Simulation summary

crystal & functional & remark & nearest-neighbour Al_ads–Co_surf distance [Å] & shortest Al(adsorbate)–Al(surface) bond length [Å] & nearest-neighbour N_ads–Al_surf distance [Å] & nearest-neighbour Cl_ads–Co_surf distance [Å] & aluminum–nitrogen bond length in the adsorbate [Å] & carbon–nitrogen bond length in the adsorbate [Å] \\
\hline
Al(N(CH₃)₂)Cl₂ adspecies on the (110) surface of Al/Co-terminated CoAl & rev-vdW-DF2 & some starts fell apart, so it may be short-lived & 2.37 & 2.74 & 2.06 & 2.39 & 1.95 & 1.48 \\